FePdNi2 (space group P4/mmm)
functional: DFT (LDA)
theoretical band gap: 0.00 eV

Pd2CoNiSi4 (space group P4mm), 1 + 1 superlattice
functional: DFT (LDA)
theoretical band gap: 0.00 eV

orthorhombic F2NbO4Ta (space group Pmmm, #47), 3 + 3 superlattice
functional: DFT-PBEsol
theoretical band gap: 1.15 eV

monoclinic As2MoNb (space group P2_1/m, #11)
functional: DFT-PBEsol
theoretical band gap: 0.00 eV

orthorhombic GeSiTaW (space group Pmm2, #25), 2 + 2 superlattice
functional: PW91
theoretical band gap: 0.00 eV

ScAlB2N4 (space group P3m1), 2 + 2 superlattice
functional: DFT-PBEsol
theoretical band gap: 1.55 eV

Mg2CdZnSe2S2 (space group Cm), 4 + 4 superlattice
functional: DFT-HSE06
theoretical band gap: 1.46 eV

trigonal CdTe2Zn (space group P3m1, #156), 3 + 3 superlattice
functional: GLLB-SC
theoretical band gap: 1.25 eV

CoCuAs4 (space group P-1)
functional: DFT-PBE
theoretical band gap: 0.00 eV

S2Ta, sheet, two layers, turned 180°, S over S
functional: DFT-PBEsol
theoretical band gap: 0.00 eV

tetragonal HgS4SiZn (space group I-4, #82)
functional: HSE06@PBE
theoretical band gap: 2.70 eV

In3GaSe2S2 (space group P3m1)
functional: DFT (LDA)
theoretical band gap: 0.47 eV

monoclinic AsI2S2Sb (space group P2_1/m, #11), 2 + 2 superlattice
functional: HSE06@PBE
theoretical band gap: 1.58 eV

trigonal CCrFeN (space group P3m1, #156), 4 + 4 superlattice
functional: DFT-PBE
theoretical band gap: 0.00 eV

AsGa
functional: B3LYP
theoretical band gap: 1.12 eV
lab value: band gap = 1.43 eV (zincblende)

zinc-blende AlP (space group F-43m, #216)
functional: GLLB-SC
theoretical band gap: 2.83 eV
lab value: band gap = 2.45 eV (zincblende, 298 K, indirect)